ωB97M-V/SMD//B3LYP-D4 run on aqueous cleavage of the Ti-N bond of Ti(NH2)3-NHTi(NH2)3 (a cluster model of a nitrogen-rich nitride of Ti) by H2O2 (keeping its O-O bond), 1 M etchant, 3 more waters treated explicitly, bond from the metal to the incoming group forms first (remark: this method missed its lab check; includes the metal's uptake of water; the metal may hold too few waters; forms with a further bridge, which can be much lower, were left out) finished: relative electronic energy of the product complex (separated reactants set to zero) = -574.5 kJ/mol
ωB97M-V/SMD//B3LYP-D4 run on aqueous Si(OH)F₂-OSiH₃ + HF + H₃O⁺ reaction (Si–O cleavage, SiO₂ cluster model), explicit solvation by 3 extra waters, 1 molar etchant in preassociated form, associative channel (remark: this method missed its lab check) finished: relative electronic energy of the product complex (separated reactants set to zero) = -49.8 kJ/mol
ωB97M-V/SMD//B3LYP-D4 run on reaction in which peracetic acid oxidizes the Si–Sn bond of the SiGeSn model cluster Si(OH)₃–SnH₃ in water, 3 additional explicit water molecules, 1 M etchant, stepwise oxidation (remark: this method missed its lab check) finished: relative electronic energy of the product complex (separated reactants set to zero) = -535.1 kJ/mol
ωB97M-V/SMD//B3LYP-D4 run on the aqueous cleavage of the Ge-O bond of Ge(OH)2F-OGe(OH)3 (a cluster model of GeO2) by H3PO4, 3 further explicit waters, etchant at 1 mol/L, associative path (remark: this method missed its lab check) finished: relative electronic energy of the product complex (separated reactants set to zero) = -62.1 kJ/mol
ωB97M-V/SMD//B3LYP-D4 run on the aqueous cleavage of the Si-Si bond of Si(GeH3)(SiH3)(OH)-SiH3 (a cluster model of SiGe) by OH⁻, 3 further explicit waters, etchant at 1 mol/L, associative path (remark: this method missed its lab check) finished: relative electronic energy of the product complex (separated reactants set to zero) = -157.5 kJ/mol
ωB97M-V/SMD//B3LYP-D4 run on the aqueous cleavage of the Ga-O bond of GaF2(H2O)-OGa(OH)2(H2O) (a cluster model of Ga2O3) by HF2⁻, 3 further explicit waters, etchant at 1 mol/L, a path on which the metal first binds the new group (remark: this method missed its lab check; includes the metal's uptake of water; the metal may hold too few waters; forms with a further bridge, which can be much lower, were left out) finished: relative electronic energy of the product complex (separated reactants set to zero) = -114.0 kJ/mol
ωB97M-V/SMD//B3LYP-D4 run on wet-etch step in which aqueous F⁻ with NH₄⁺ cleaves the Si-Si bond of SiH(SiH₃)₂-SiH₃ (cluster model of Si), explicit solvation by 3 extra waters, 1 molar etchant in preassociated form, associative channel (remark: this method missed its lab check) finished: relative electronic energy of the product complex (separated reactants set to zero) = -71.1 kJ/mol
ωB97M-V/SMD//B3LYP-D4 run on Al–O bond cleavage in the Al silicate cluster model [Al(OH)₃-OSi(OH)₃]⁻ by HF₂⁻ in aqueous solution, 1 M etchant, 3 more waters treated explicitly, bond from the metal to the incoming group forms first (remark: this method missed its lab check; continuum solvation is poor at so high a charge; includes the metal's uptake of water; the metal may hold too few waters; forms with a further bridge, which can be much lower, were left out) finished: relative electronic energy of the product complex (separated reactants set to zero) = -86.4 kJ/mol
ωB97M-V/SMD//B3LYP-D4 run on the aqueous cleavage of the W-O bond of WO2(OH)-OWO2OH (a cluster model of WO3) by Cl⁻, 3 further explicit waters, etchant at 1 mol/L, a path on which the metal first binds the new group (remark: this method missed its lab check; includes the metal's uptake of water; the metal may hold too few waters; forms with a further bridge, which can be much lower, were left out) finished: relative electronic energy of the product complex (separated reactants set to zero) = -68.6 kJ/mol
ωB97M-V/SMD//B3LYP-D4 run on the aqueous cleavage of the Ga-Sb bond of Ga(OH)2(H2O)-SbH2 (a cluster model of GaSb) by H3PO4, 3 further explicit waters, etchant at 1 mol/L, a path on which the metal first binds the new group (remark: this method missed its lab check; includes the metal's uptake of water; the metal may hold too few waters) finished: relative electronic energy of the product complex (separated reactants set to zero) = -68.0 kJ/mol
ωB97M-V/SMD//B3LYP-D4 run on aq. H₂O₂ oxidation of GeH₂(OH)-SGeH₃ (Ge-S bond, GeS₂ cluster model), 3 additional explicit water molecules, 1 M etchant, stepwise oxidation (remark: this method missed its lab check) finished: relative electronic energy of the product complex (separated reactants set to zero) = -216.1 kJ/mol
ωB97M-V/SMD//B3LYP-D4 run on H₂SO₄ attack on a Sn(OH)₃-OSn(OH)₃ cluster representing SnO₂ with Sn–O bond rupture in aqueous medium, extra explicit H2O: 3, etchant: 1 mol/L, preassociated, pathway: metal binds incoming ligand first (remark: this method missed its lab check; includes the metal's uptake of water; the metal may hold too few waters; forms with a further bridge, which can be much lower, were left out) finished: relative electronic energy of the product complex (separated reactants set to zero) = -177.7 kJ/mol